DFT results

compound, space group, case, functional, remark, result
monoclinic ZrO2, P21/c, "interstitial H next to interstitial O, charge -1, C1 symmetry, local vibrational mode: the 2nd highest of 3, a bend or wag of H across its bond to O", HSE06 at r2SCAN's lattice, -, vibrational frequency in the harmonic approximation 1008 cm⁻¹
4H-SiC, -, "magnesium-for-silicon substitution next to a magnesium-for-silicon substitution, 4H polytype, charge -1, C1 but nearly Cs symmetry, local vibrational mode: the highest of 3, mostly of atoms other than the defect's Mg, in a phonon gap", HSE06 at r2SCAN's lattice, "its lab check passed, but had no case like this; the ground state's spin is unsure", vibrational frequency in the harmonic approximation 723 cm⁻¹
β-Si₃N₄, -, "germanium-for-silicon substitution next to hydrogen at an interstitial site, charge +1, C1 symmetry, local vibrational mode: the 2nd highest of 4, a bend or wag of H across its bond to N", RPBE at r2SCAN's lattice, -, vibrational frequency in the harmonic approximation 1360 cm⁻¹
bare Si(001)-2×1, -, "band of the scissor of SiH2 bonded to two Ge (one mode per cell) at the reacting site after the step SiH2(g) → SiH2* (at the two atoms of one dimer (bare Ge and bare Ge)), 2.4 nm² cell", PBEsol, the product may have lower forms, vibrational frequency in the harmonic approximation 830 cm⁻¹
"SiO₂(101) (α-cristobalite, 4.9 NH₂/nm²)", -, "band of the antisymmetric deformation of CH3 bonded to Si (6 modes per cell) at the reacting site after the step N-H* + SiMe3(NMe2) → N-SiMe3* + HNMe2, 1.6 nm² cell", r2SCAN+rVV10, such values missed their lab check in r2SCAN+rVV10; one of several forms of this termination; the product may have lower forms, intensity-weighted mean harmonic frequency 1449 cm⁻¹; harmonic wavenumber with deuterium substituted for hydrogen 1045 cm⁻¹
hydroxylated α-Al₂O₃(0001) surface with 15.3 bridging OH groups per nm², -, "band of the O-H stretch of OH bonded to two Al (one mode per cell) at the reacting site after the step O-H* + Hf(MeCp)2Me(OMe) → O-Hf(MeCp)2(OMe)* + CH4, 1.4 nm² cell", rev-vdW-DF2, such values missed their lab check in r2SCAN+rVV10; the product may have lower forms, vibrational frequency in the harmonic approximation 3666 cm⁻¹
wurtzite GaN, P63mc, "Fe on Ga's site next to Si on Ga's site, charge +1, C1 symmetry, local vibrational mode: the 2nd highest of 7", HSE06 at r2SCAN's lattice, may lie within the host's longitudinal optical band, vibrational frequency in the harmonic approximation 783 cm⁻¹
"AlN(10-10), with one NH2 on each top Al and one H on each top N", -, "band of the antisymmetric C-H stretch of CH3 bonded to N (the higher in wavenumber of 2 such; 2 modes per cell) at the reacting site after the step N-H* + Hf(NEtMe)4 → N-Hf(NEtMe)3* + HNEtMe, 0.9 nm² cell", PBEsol, the product may have lower forms, intensity-weighted mean harmonic frequency 2996 cm⁻¹
gaseous SbOBr⁺, -, "doublet, cation of: bromooxoantimony", ωB97X-D3(BJ), -, "harmonic frequency ω_1 (of 3 modes, lowest first) 134 cm⁻¹; harmonic frequency ω_2 (of 3 modes, lowest first) 318 cm⁻¹; harmonic frequency ω_3 (of 3 modes, lowest first) 684 cm⁻¹"
gaseous SnClBr2⁻, -, "singlet, anion of: dibromochlorotin", ωB97X-D3(BJ), -, "harmonic frequency ω_1 (of 6 modes, lowest first) 66 cm⁻¹; harmonic frequency ω_2 (of 6 modes, lowest first) 84 cm⁻¹; harmonic frequency ω_3 (of 6 modes, lowest first) 101 cm⁻¹; harmonic frequency ω_4 (of 6 modes, lowest first) 204 cm⁻¹; harmonic frequency ω_5 (of 6 modes, lowest first) 216 cm⁻¹; harmonic frequency ω_6 (of 6 modes, lowest first) 297 cm⁻¹"
monoclinic HfO₂, "P2₁/c, #14", "aluminum-for-hafnium substitution next to a silicon-for-hafnium substitution, charge -1, C1 symmetry, local vibrational mode: the highest of 3", r²SCAN, "its lab check passed, but had no case like this", vibrational frequency in the harmonic approximation 895 cm⁻¹; harmonic frequency with the defect's ²⁸Si replaced by ³⁰Si 885 cm⁻¹
gaseous GeH2⁺, -, "doublet, in loosely held pieces, cation of: germylene", ωB97X-D3(BJ), -, "harmonic frequency ω_1 (of 3 modes, lowest first) 504 cm⁻¹; harmonic frequency ω_2 (of 3 modes, lowest first) 801 cm⁻¹; harmonic frequency ω_3 (of 3 modes, lowest first) 3951 cm⁻¹"
gaseous VOCl, -, name: chlorooxovanadium, ωB97X-D3(BJ), -, "harmonic frequency ω_1 (of 3 modes, lowest first) 88 cm⁻¹; harmonic frequency ω_2 (of 3 modes, lowest first) 401 cm⁻¹; harmonic frequency ω_3 (of 3 modes, lowest first) 1108 cm⁻¹"
CuAu-I ordered In₀.₅Ga₀.₅As, "P4̄m2, #115", "arsenic vacancy next to hydrogen at an interstitial site, In and Ga in alternate (001) planes (the real alloy is mostly random), charge 0, Cs symmetry, local vibrational mode: the highest of 3, mainly a stretch of Ga-H", HSE06 at r2SCAN's lattice, the structure may be metastable in r2SCAN, "harmonic mode frequency ω (64-site supercell, Brillouin zone sampled at one point) 1836 cm⁻¹"
otherwise hydrogen-terminated Ge(110) surface, -, "band of the scissor of SiH2 bonded to Ge and Si (one mode per cell) at the reacting site after the step Si2H6(g) → Si2H5* + H* (at two bonded surface atoms (bare Ge and bare Ge)), 1.4 nm² cell", r2SCAN+rVV10, the product may have lower forms, vibrational frequency in the harmonic approximation 907 cm⁻¹; harmonic wavenumber with deuterium substituted for hydrogen 661 cm⁻¹
hydroxyl-covered wurtzite-type ZnO(0001) with 5.6 bridged OH groups per nm², -, "band of the bend of OH bonded to three Zn (the lower in wavenumber of 2 such; one mode per cell) at the reacting site after the step O-H* + SiMe3(NMe2) → O-SiMe3* + HNMe2, 1.1 nm² cell", PBEsol, such values missed their lab check in r2SCAN+rVV10; the slab has an unscreened polarization field; the product may have lower forms, vibrational frequency in the harmonic approximation 525 cm⁻¹
gaseous ClO2F, -, name: fluorodioxochlorine, ωB97X-D3(BJ), -, "harmonic frequency ω_1 (of 6 modes, lowest first) 384 cm⁻¹; harmonic frequency ω_2 (of 6 modes, lowest first) 436 cm⁻¹; harmonic frequency ω_3 (of 6 modes, lowest first) 586 cm⁻¹; harmonic frequency ω_4 (of 6 modes, lowest first) 673 cm⁻¹; harmonic frequency ω_5 (of 6 modes, lowest first) 1190 cm⁻¹; harmonic frequency ω_6 (of 6 modes, lowest first) 1343 cm⁻¹"
2H-WSe₂, -, "phosphorus-for-selenium substitution next to hydrogen at an interstitial site, 2H polytype, at the measured lattice, charge 0, C3v symmetry, local vibrational mode: the highest of 4, mainly a stretch of P-H", RPBE, -, vibrational frequency in the harmonic approximation 2381 cm⁻¹